Calculated properties

BaNbP2O8 [C2/m], neutral oxygen-site vacancy (V_O) (site 1 of 3), periodic cell with 36 atoms by rMS-RPBEl => density of states within about 0.4 eV of the Fermi energy 0.302 states/eV per atom
VPd3 (0001) surface [P63/mmc], slab thickness = 8.8 Å by LDA => work function 5.18 eV
Y3GaSi3 [Imm2], (100) surface, 9.7 Å film by HISS => density of states within about 0.2 eV of the Fermi energy 0.484 states/eV per atom
ordered In0.6Al0.4P [C2] by PBEsol => frequency of the lowest Γ-point optical mode (negative values denote imaginary frequencies) 79.76 cm-1
TaAu2Cu (110) surface [P4/mmm], slab thickness = 6.2 Å by PBEsol => density of states within about 0.2 eV of the Fermi energy 0.567 states/eV per atom
GeBi2Te4 [R-3m], Au substituting for Ge, 1 in 4 by r2SCAN+rVV10 => substitutional energy 0.68 eV
ScPd5Zn4 (110) surface [P4/mmm], slab thickness = 6.7 Å by PET-OMAD-S (machine-learned potential) => surface energy 1.18 J/m2
Ag3Te2 [P2], indium atom occupying a silver lattice site (In_Ag) (10-fold site), on 1 of 18 sublattice sites by r2SCAN+rVV10 (remark: doubtful: it includes the strain energy of another functional's geometry) => substitutional energy -0.63 eV
CaAu2In [Fm-3m], cadmium atom occupying a gold lattice site (Cd_Au), on 1 of 16 sublattice sites by r2SCAN+SOC => density of states within about 0.4 eV of the Fermi energy 0.356 states/eV per atom
strontium zinc oxide [P3121], neutral strontium-site vacancy (V_Sr), 36-atom host supercell, chemical potentials taken from the elemental phases by SevenNet-0 (machine-learned potential) => ΔEf 6.24 eV
KGeNO (100) surface [Pca21], slab thickness = 11.5 Å by PBEsol => valence band maximum below the vacuum level 4.81 eV
iridium oxide [Pa-3], germanium atom occupying an oxygen lattice site (Ge_O), on 1 of 32 sublattice sites by HSE06 => substitutional energy 3.58 eV
SrRuP [P4/nmm], neutral strontium-site vacancy (V_Sr), 24-atom host supercell, chemical potentials taken from the elemental phases by HSE06 (remark: doubtful: it includes the strain energy of another functional's geometry) => ΔEf 2.23 eV
ZrTiGeSi3 [C2221], neutral silicon-site vacancy (V_Si) (14-fold site), periodic cell with 36 atoms by PBEsol => density of states within about 0.4 eV of the Fermi energy 0.454 states/eV per atom
lanthanum yttrium sulfide (110) surface [P21/m], slab thickness = 10.6 Å by r2SCAN => calculated minimum direct band gap 1.843 eV
Ta2RuNiSn2 [I-42d] by HSE06 => K0 177 GPa